Calculated properties

clean Ru(0001) surface, reaction C4H9S* + H2O → BuSH + OH* at a full inhibitor layer of butanethiol (bound by BuSH → C4H9S* + ½ H2; 5.7 per nm²), 10 Pa gas pressure, 1.57 nm² cell by transition-state theory on r²SCAN+rVV10 (remark: this method missed its lab check on layers' densities and losses; a higher saddle may lie on the way) → Arrhenius activation energy of the reaction from the adsorbed state at 250 °C 1.07 eV, log10(A / s⁻¹) for the reaction from the adsorbed state at 250 °C 11.6, decadic logarithm of the rate coefficient in s⁻¹ for reaction out of the adsorbed state at 250 °C 1.3, log10 of the rate constant of the reverse reaction in s⁻¹ at 250 °C 12.4, log10 of the probability of reaction per gas-surface collision at 250 °C -17.6
bare (100) face of TiN, reaction Mo(MeCp)(CO)2(NO) → O* + C8H7MoNO2* (Mo(MeCp)(CO)2(NO) = dicarbonyl(methylcyclopentadienyl)(nitrosyl)molybdenum) at a full inhibitor layer of bis(dimethylamino)dimethylsilane (bound by SiMe2(NMe2)2 → SiC4H12N* + C2H6N*; 1.1 per nm²), less one molecule per cell,, 10 Pa gas pressure, 1.78 nm² cell by transition-state theory on rev-vdW-DF2//r²SCAN+rVV10 (remark: not checked against measurements; an unconfirmed saddle; its electronic state is in doubt; with estimated vibrations) → Arrhenius activation energy of the reaction from the adsorbed state at 250 °C 0.64 eV, decadic logarithm of the rate coefficient in s⁻¹ for reaction out of the adsorbed state at 250 °C 7.0, log10 of the rate constant of the reverse reaction in s⁻¹ at 250 °C 3.6, log10 of the probability of reaction per gas-surface collision at 250 °C 0.0
amorphous Al2O3 with 7.2 OH per nm², reaction O-H* + MoO2Cl2 → O-MoO2Cl* + HCl at a full inhibitor layer of (diethylamino)trimethylsilane (bound by SiMe3(NEt2) + H* → SiC3H9* + C4H11N; 2.7 per nm²), 1.11 nm² cell, gas at 10 Pa by transition-state theory on r²SCAN+rVV10 (remark: not checked against measurements; one patch of a glass that a learned potential made; the slab has a lower form; with estimated vibrations) → Arrhenius activation energy of the reaction from the adsorbed state at 400 °C 0.71 eV, log10(A / s⁻¹) for the reaction from the adsorbed state at 400 °C 13.2, decadic logarithm of the rate coefficient in s⁻¹ for reaction out of the adsorbed state at 400 °C 7.9, log10 of the rate constant of the reverse reaction in s⁻¹ at 400 °C 9.2, log10 of the probability of reaction per gas-surface collision at 400 °C -6.0
clean W(110) surface, reaction Mo(NMe2)4 → Mo(NMe2)3* + NMe2* (Mo(NMe2)4 = tetrakis(dimethylamido)molybdenum) at a full inhibitor layer of bis(dimethylamino)dimethylsilane (bound by SiMe2(NMe2)2 → SiC4H12N* + C2H6N*; 1.3 per nm²), less one molecule per cell,, 10 Pa gas pressure, 1.48 nm² cell by transition-state theory on r²SCAN+rVV10 (remark: not checked against measurements; the inhibitors move aside, over an unknown barrier; with estimated vibrations) → Arrhenius activation energy of the reaction from the adsorbed state at 250 °C 0.31 eV, log10(A / s⁻¹) for the reaction from the adsorbed state at 250 °C 13.1, decadic logarithm of the rate coefficient in s⁻¹ for reaction out of the adsorbed state at 250 °C 10.1, log10 of the rate constant of the reverse reaction in s⁻¹ at 250 °C 5.2, log10 of the probability of reaction per gas-surface collision at 250 °C 0.0
amorphous SiO2 with 4.1 OH/nm², reaction [C6H4N3]* + Hf(NMe2)4 → NMe2* + [C6H4N3]Hf(NMe2)3 (Hf(NMe2)4 = tetrakis(dimethylamido)hafnium) at a full inhibitor layer of benzotriazole (bound by benzotriazole + OH* → C6H4N3* + H2O; 2.1 per nm²), less one molecule per cell,, 10 Pa gas pressure, 1.45 nm² cell by transition-state theory on ωB97M-V//r²SCAN+rVV10 (remark: not checked against measurements; an unconfirmed saddle; one patch of a glass that a learned potential made; the reference layer relaxed to a lower form; the slab has a lower form; with estimated vibrations) → Arrhenius activation energy of the reaction from the adsorbed state at 250 °C 0.16 eV, decadic logarithm of the rate coefficient in s⁻¹ for reaction out of the adsorbed state at 250 °C 11.6, log10 of the rate constant of the reverse reaction in s⁻¹ at 250 °C 3.8, log10 of the probability of reaction per gas-surface collision at 250 °C -0.1
amorphous Si3N4 surface with 4.3 NH2 nm⁻² and 4.3 NH nm⁻², reaction N-H* + WF6 → N-WF5* + HF, 10 Pa gas pressure, 1.16 nm² cell by transition-state theory on optB88-vdW//r²SCAN+rVV10 (remark: r2SCAN+rVV10 missed its lab check on sticking probabilities; its edge-sharing tetrahedra may be unusually reactive; one patch of a glass that a learned potential made; the adsorbed molecule has a nearly broken bond; the saddle may be that of another motion; the slab has a lower form) → Arrhenius activation energy of the reaction from the adsorbed state at 250 °C 0.65 eV, decadic logarithm of the rate coefficient in s⁻¹ for reaction out of the adsorbed state at 250 °C 9.6
clean Mo(110) surface, reaction C3H9Si* + H2 → C3H10Si + H* at a full inhibitor layer of chlorotrimethylsilane (bound by SiMe3Cl → SiC3H9* + Cl*; 2.0 per nm²), 10 Pa gas pressure, 1.54 nm² cell by transition-state theory on optB88-vdW//r²SCAN+rVV10 (remark: r2SCAN+rVV10 missed its lab check on layers' densities and losses; a barrierless path may exist; the products lie above the transition state; the saddle covers only an earlier part of the step) → Arrhenius activation energy of the reaction from the adsorbed state at 250 °C 0.21 eV, decadic logarithm of the rate coefficient in s⁻¹ for reaction out of the adsorbed state at 250 °C 9.3, log10 of the probability of reaction per gas-surface collision at 250 °C -3.8
Ge(100)-(2×1), with one H on each dimer atom, reaction Ge-H* + SiH3Me → Ge-SiH2Me* + H2 (SiH3Me = methylsilane), 1.28 nm² cell, gas at 10 Pa by transition-state theory on rev-vdW-DF2//r²SCAN+rVV10 (remark: this method missed its lab check on sticking probabilities; other bonds change too) → Arrhenius activation energy of the reaction from the adsorbed state at 250 °C 1.45 eV, decadic logarithm of the rate coefficient in s⁻¹ for reaction out of the adsorbed state at 250 °C -2.3, log10 of the rate constant of the reverse reaction in s⁻¹ at 250 °C -6.3, log10 of the probability of reaction per gas-surface collision at 250 °C -16.0